Simulation summary

orthorhombic ZrCuSn in Pnma, no. 62, (010) surface, 8.6 Å thick by r²SCAN → calculated band-gap energy 0.00 eV